First-principles data

HSE06 hybrid DFT predicts that an O vacancy in bodieite (Bi2(SO4)(TeO3)2) (8f lattice site located at 0.08, 0.01, 0.3) (remark: further charges may be stable; From another starting structure this defect rearranged the whole cell, so a lower form exists, its energies are upper limits, and its levels may be wrong) has a (2+/0) defect level above the top of the valence band of 2.22 eV and a (2+/0) defect level below the bottom of the conduction band of 2.72 eV.
HSE06 hybrid DFT gives interstitial Te in Ba4Nb2TeO12 (R3m) (remark: further charges may be stable) a (2+/0) defect level above the top of the valence band of 3.03 eV and a (2+/0) defect level below the bottom of the conduction band of 1.40 eV.
HSE06 hybrid DFT gives the Te self-interstitial in wurtzite beryllium telluride (P6_3mc, #186) a (2+/+) defect level above the top of the valence band of 0.07 eV, a (2+/+) defect level below the bottom of the conduction band of 2.85 eV, a (+/0) defect level above the top of the valence band of 0.17 eV, a (+/0) defect level below the bottom of the conduction band of 2.75 eV, a (0/2-) defect level above the top of the valence band of 2.30 eV and a (0/2-) defect level below the bottom of the conduction band of 0.61 eV.
r2SCAN with HSE06 band edges predicts that an O vacancy in KTP-type potassium germanyl phosphate (4a site at (0.23, 0.55, 0.69)) has a (2+/0) defect level above the top of the valence band of 3.02 eV, a (2+/0) defect level below the bottom of the conduction band of 2.62 eV, a (0/-) defect level above the top of the valence band of 4.40 eV, a (0/-) defect level below the bottom of the conduction band of 1.24 eV, a (-/2-) defect level above the top of the valence band of 4.63 eV and a (-/2-) defect level below the bottom of the conduction band of 1.01 eV.
r2SCAN+rVV10 with HSE06 band edges gives O on Te's site in Ba2OTe (P4/nmm) a (+/0) defect level above the top of the valence band of 0.30 eV and a (+/0) defect level below the bottom of the conduction band of 2.30 eV.
r2SCAN with HSE06 band edges gives F on S's site in CuZn2AlS4 (I-42m) a (+/-) defect level above the top of the valence band of 2.08 eV and a (+/-) defect level below the bottom of the conduction band of 1.00 eV.
HSE06 hybrid DFT gives a Cd vacancy in tetragonal cadmium diphosphide (remark: further charges may be stable) a (0/-) defect level above the top of the valence band of 0.50 eV, a (0/-) defect level below the bottom of the conduction band of 1.64 eV, a (-/2-) defect level above the top of the valence band of 0.75 eV and a (-/2-) defect level below the bottom of the conduction band of 1.39 eV.
r2SCAN+rVV10 with HSE06 band edges predicts that In substituting for Cd in CdAlAsSe (R3m, #160) has a (+/0) defect level above the top of the valence band of 1.99 eV and a (+/0) defect level below the bottom of the conduction band of 0.02 eV.